First-principles data

compound  symmetry  system  method  remark  result
Bi3Pd2Ba  R-3m, No. 166  -  LDA  -  density of states within about 0.4 eV of the Fermi level 0.408 states/eV per atom
Mg3La4Ag  P4/mmm  neutral La vacancy (14-fold site), 32-atom cell, from the pure elements  LDA  doubtful: it includes the strain energy of another functional's geometry  formation energy 1.3 eV
V8Ga2C3N3  P-3m1  Fe substituting for Ga, 25% Fe  r²SCAN+rVV10  doubtful  density of states within about 0.4 eV of the Fermi level 0.624 states/eV per atom; spin polarisation near the Fermi level 8.96 %; net spin moment of the cell 3.163 μB; largest spin moment on one atom 2.942 μB
ordered Ta0.5Nb0.5C  P-6m2, No. 187  chromium at the niobium position, site fraction 1/8  r2SCAN  -  density of states within about 0.4 eV of the Fermi level 0.391 states/eV per atom; spin polarisation near the Fermi level 9.01 %; largest spin moment on one atom 2.356 μB
GeBi2Se4  R3m  -  HSE06  -  theoretical band gap 0.5 eV
Co5RuMoW  Amm2, No. 38  -  WC  -  density of states within about 0.4 eV of the Fermi level 0.904 states/eV per atom
VO2  I41/amd, No. 141  -  HLE17  -  magnetic moment 0.3 μB/atom
AlGa4Zn3Ca2  P-4m2, No. 115  neutral zinc-on-gallium antisite defect (site 2 of 3), supercell size: 40 atoms  HSE06  -  density of states within about 0.4 eV of the Fermi level 0.239 states/eV per atom
Hg2Cd2SeTe3  Amm2, No. 38  neutral tellurium-on-cadmium antisite defect (next to 2 Se and 2 Te), supercell size: 32 atoms  r2SCAN  -  net spin moment of the cell 2 μB; largest spin moment on one atom 0.710 μB
VTi2HfO8  Immm, No. 71  (001) face, 9.9 Å thick film  HISS  -  electron affinity 5.3 eV
SrCo2O3  Cmmm  -  r²SCAN+rVV10  -  volume 13 Å³/atom
NbS  P-6m2, No. 187  iron at the niobium position, dopant: Fe, 5.56%  GFN1-xTB (tight binding)  doubtful: it relaxed to a cell whose proportions differ from the given one's by over 8%  density of states within about 0.4 eV of the Fermi level 1.670 states/eV per atom
Ti2CdMgN4  Pc, No. 7  -  PET-OMat-S+D3(BJ) (machine-learned potential)  doubtful: the cell and its end members may not have kept one structure  energy of mixing from CdTiN2 and MgTiN2 in the Pna21 structure 28.61 meV/atom
GaTa4GeC2  P-6m2, No. 187  (11-20) face, 7.9 Å thick film  HSE06  doubtful: it includes the strain energy of another functional's geometry  surface energy 2.7 J/m2
ZrMgSb  I4/mmm, No. 139  (001) face, 22.1 Å thick film  r²SCAN+SOC  -  density of states within about 0.2 eV of the Fermi level 0.493 states/eV per atom
ordered Sr0.75Ca0.25Ag  P4/mmm, No. 123  cadmium at the silver position, site fraction 1/16  PBEsol  -  density of states within about 0.4 eV of the Fermi level 0.694 states/eV per atom
Ga2Pd2Ba3  Immm, No. 71  (100) face, 10.9 Å thick film  TASK  -  density of states within about 0.2 eV of the Fermi level 0.485 states/eV per atom
Sn4AlAg3Ca2  C222, No. 21  lead at the tin position (site 3 of 3), site fraction 1/12  HSE06  -  density of states within about 0.4 eV of the Fermi level 0.180 states/eV per atom
La2Zr2O5Te2  I4/mmm  (101) surface, 4.1 Å film  HISS  doubtful: it includes the strain energy of another functional's geometry  surface energy 0.8 J/m2
SrCaAg2As2  P-3m1  (11-20) surface, 8.9 Å film  r2SCAN  -  electron affinity 3.3 eV
BiCu3Ba2O6  P4/mmm, No. 123  (101) face, 11.0 Å thick film  TM  -  density of states within about 0.2 eV of the Fermi level 0.413 states/eV per atom
MnMgF4  C2/c, No. 15  (110) face, 9.2 Å thick film  HSE06  -  mean distance to the nearest neighbour 1.996 Å; distance between the film's outermost nuclei 8.329 Å; shortest distance between two atoms 1.966 Å
In2MgSe4  P-42m, No. 111  neutral oxygen interstitial, supercell size: 28 atoms  r2SCAN  -  largest shift of a host atom 0.537 Å
Cr5MgTe6Se2  R3m, No. 160  -  PBEsol  -  volume 25 Å³/atom
CaMg2S3  Immm  (010) surface, 5.4 Å film  PBEsol  -  electron affinity 2.2 eV
SrCaInN  Cmcm  -  MS-PBEl  doubtful: it includes the strain energy of another functional's geometry  formation energy -0.6 eV/atom
Sn2Cd2P3Sb  C2, No. 5  -  r2SCAN  -  electron effective mass 0.04 m_e
Nb3Ir  Pm-3n  Sc substituting for Nb, 1 in 24  SevenNet-l3i5 (machine-learned potential)  -  substitution energy 0.3 eV
Sb3TeSe  P2/m  -  PET-MAD-S 1.6 (machine-learned potential)  doubtful: it relaxed to a cell whose proportions differ from the given one's by over 8%  formation energy -0.1 eV/atom
Ni2W  P6/mmm, No. 191  (10-10) face, 10.5 Å thick film  BEEF-vdW  -  work function 5.0 eV
ε-Al8Fe5  -  chromium at the iron position (13-fold site), site fraction 1/10  PBEsol  doubtful  net spin moment of the cell 14.44 μB
Zn3CdS2Te2  Pm, No. 6  neutral tellurium-on-cadmium antisite defect, supercell size: 32 atoms  r2SCAN  -  theoretical widest gap near the Fermi level 1.140 eV; theoretical gap between filled and empty levels 1.140 eV